Co2Zn2Ge [P-3m1] | AM05 (remark: doubtful: it includes the strain energy of another functional's geometry) | formation energy from the elements: -0.1 eV per atom
ordered Cd0.5Hg0.5Te [P3m1] | PET-OMAD-S (machine-learned potential) | lattice thermal conductivity (κxx + κyy + κzz)/3 at room temperature: 1.291 W m-1 K-1 | lattice thermal conductivity κ⊥ (normal to c) at room temperature: 1.323 W m-1 K-1 | c-axis lattice thermal conductivity at room temperature: 1.225 W m-1 K-1 | κl,avg (300 K, no isotope scattering): 1.296 W m-1 K-1